Computed values

YPaN2Te [I4mm] | r²SCAN shifted to the HSE06 gap + spin-orbit coupling | ordinary index no at 589 nm (E ⊥ c) 3.81 | refractive index along the c axis at 589 nm 3.33
BiP₂S₆Tl [P2₁] | r²SCAN shifted to the HSE06 gap | index of refraction for b-polarized light (589 nm) 2.84 | index of refraction at 15° to the a-axis for a wavelength of 589 nm 2.84 | index of refraction at 589 nm for light polarized 16° from the c-axis 2.97
Cl₄InNaTl₂ [P2/m] | r²SCAN+rVV10 shifted to the HSE06 gap | index of refraction at 589 nm for light polarized 4° from the c-axis 2.27 | index of refraction for b-polarized light (589 nm) 2.28 | principal refractive index at 589 nm (axis close to the bc-plane normal) 2.31
FeGaNd₃S₇ [P6₃] | r²SCAN shifted to the HSE06 gap | ordinary index no at 589 nm (E ⊥ c) 2.49 | refractive index along the c axis at 589 nm 2.53
LuPaO4 [P4/mmm] | r²SCAN shifted to the HSE06 gap | ordinary index no at 589 nm (E ⊥ c) 2.22 | refractive index along the c axis at 589 nm 2.17
KLiBi2F8 [P-1] | r²SCAN shifted to the HSE06 gap + spin-orbit coupling | index of refraction at 589 nm along a principal axis tilted 18° from b 1.67 | index of refraction at 31° to the a-axis for a wavelength of 589 nm 1.71 | index of refraction at 589 nm for light polarized 25° from the c-axis 1.71
AgF₈GaNi₂ [Cmmm] | r²SCAN+U shifted to the HSE06 gap | refractive index na at 589 nm 1.56 | index of refraction for b-polarized light (589 nm) 1.57 | refractive index along the c axis at 589 nm 1.59
CaHg₂Rb₂Se₄ [C2/m] | r²SCAN+rVV10 shifted to the HSE06 gap | index of refraction at 589 nm for light polarized 10° from the c-axis 2.54 | index of refraction for b-polarized light (589 nm) 2.85 | index of refraction at 29° to the a-axis for a wavelength of 589 nm 2.87
AuCaS₃Sc [Cmcm] | r²SCAN shifted to the HSE06 gap | refractive index na at 589 nm 2.53 | index of refraction for b-polarized light (589 nm) 2.51 | refractive index along the c axis at 589 nm 2.91
Ba2HoO3Cl [P4/nmm] | r²SCAN shifted to the HSE06 gap | ordinary index no at 589 nm (E ⊥ c) 1.89 | refractive index along the c axis at 589 nm 1.93
RbSeH·H2O [Cmc21] | r²SCAN+rVV10 shifted to the HSE06 gap | refractive index na at 589 nm 1.77 | index of refraction for b-polarized light (589 nm) 1.74 | refractive index along the c axis at 589 nm 1.76
LuNaO₃Pd [C2/m] | r²SCAN shifted to the HSE06 gap | index of refraction at 589 nm for light polarized 7° from the c-axis 2.14 | principal refractive index at 589 nm (axis close to the bc-plane normal) 2.32 | index of refraction for b-polarized light (589 nm) 2.71
Ba2Ca2BiSbSe [I4mm] | r²SCAN shifted to the HSE06 gap + spin-orbit coupling | ordinary index no at 589 nm (E ⊥ c) 3.37 | refractive index along the c axis at 589 nm 3.80
BGd₃O₃S₃ [P1̄] | r²SCAN shifted to the HSE06 gap | index of refraction at 589 nm for light polarized 14° from the c-axis 2.41 | index of refraction at 17° to the a-axis for a wavelength of 589 nm 2.45 | index of refraction at 589 nm along a principal axis tilted 12° from b 2.48
FeIn₂S₄ [I4̄2m] | r²SCAN+rVV10 shifted to the HSE06 gap | ordinary index no at 589 nm (E ⊥ c) 2.42 | refractive index along the c axis at 589 nm 2.47
MnP3O9 [Cc] | r²SCAN+U shifted to the HSE06 gap | index of refraction at 58° to the a-axis for a wavelength of 589 nm 1.65 | index of refraction for b-polarized light (589 nm) 1.65 | index of refraction at 589 nm for light polarized 23° from the c-axis 1.78
H₆IrNd [R3̄m] | r²SCAN shifted to the HSE06 gap | ordinary index no at 589 nm (E ⊥ c) 2.58 | refractive index along the c axis at 589 nm 2.63
Se₃TiV [R3̄] | r²SCAN shifted to the HSE06 gap | ordinary index no at 589 nm (E ⊥ c) 2.83 | refractive index along the c axis at 589 nm 3.47
CrO₆TiW [P4₂nm] | r²SCAN+U shifted to the HSE06 gap | ordinary index no at 589 nm (E ⊥ c) 2.94 | refractive index along the c axis at 589 nm 3.25
Cs₈Sb₂Te [Immm] | r²SCAN+rVV10 shifted to the HSE06 gap | refractive index na at 589 nm 3.00 | index of refraction for b-polarized light (589 nm) 2.85 | refractive index along the c axis at 589 nm 3.53
HO₅V₂ [C2/m] | r²SCAN+U shifted to the HSE06 gap | principal refractive index at 589 nm (axis close to the bc-plane normal) 2.19 | index of refraction at 589 nm for light polarized 10° from the c-axis 2.26 | index of refraction for b-polarized light (589 nm) 3.35
Ba₂Hf₂O₇Sr [I4/mmm] | r²SCAN shifted to the HSE06 gap | ordinary index no at 589 nm (E ⊥ c) 1.99 | refractive index along the c axis at 589 nm 2.01
AsS₆Sb₃ [Cmc2₁] | r²SCAN+rVV10 shifted to the HSE06 gap | refractive index na at 589 nm 3.30 | index of refraction for b-polarized light (589 nm) 3.60 | refractive index along the c axis at 589 nm 3.45
C₂₂H₂₈N₂O₄ [P1̄] | r²SCAN+rVV10 shifted to the HSE06 gap | index of refraction at 589 nm for light polarized 23° from the c-axis 1.53 | index of refraction at 589 nm along a principal axis tilted 24° from b 1.89 | index of refraction at 34° to the a-axis for a wavelength of 589 nm 2.01
Na3B6O10Cl [P212121] | r²SCAN shifted to the HSE06 gap | refractive index na at 589 nm 1.53 | index of refraction for b-polarized light (589 nm) 1.56 | refractive index along the c axis at 589 nm 1.55
C₁₂H₁₁Cl₂N₃Zn [P1̄] | r²SCAN+rVV10 shifted to the HSE06 gap | index of refraction at 26° to the a-axis for a wavelength of 589 nm 1.74 | index of refraction at 589 nm for light polarized 43° from the c-axis 1.95 | index of refraction at 589 nm for light polarized 47° from the c-axis 4.98
InHCl4 [C2/c] | r²SCAN+rVV10 shifted to the HSE06 gap | index of refraction for b-polarized light (589 nm) 1.69 | index of refraction at 589 nm for light polarized 33° from the c-axis 1.70 | index of refraction at 37° to the a-axis for a wavelength of 589 nm 1.83
Fe₃MnTe₄ [Cm] | r²SCAN shifted to the HSE06 gap | refractive index along the c axis at 589 nm 3.00 | refractive index na at 589 nm 3.45 | index of refraction for b-polarized light (589 nm) 3.92
ordered Cs₀.₅Rb₀.₅SnBi [P3m1] | r²SCAN+rVV10 shifted to the HSE06 gap | ordinary index no at 589 nm (E ⊥ c) 4.38 | refractive index along the c axis at 589 nm 3.20
C₉H₇NO₂ [P2₁] | r²SCAN+rVV10 shifted to the HSE06 gap | index of refraction at 23° to the a-axis for a wavelength of 589 nm 1.58 | index of refraction for b-polarized light (589 nm) 1.98 | index of refraction at 589 nm for light polarized 17° from the c-axis 2.06
CoFe₄MgO₈ [R3m] | r²SCAN+U shifted to the HSE06 gap | ordinary index no at 589 nm (E ⊥ c) 2.30 | refractive index along the c axis at 589 nm 2.25
BiCl₄I [C2/c] | r²SCAN+rVV10 shifted to the HSE06 gap | index of refraction at 589 nm for light polarized 40° from the c-axis 2.04 | index of refraction for b-polarized light (589 nm) 2.05 | index of refraction at 42° to the a-axis for a wavelength of 589 nm 2.54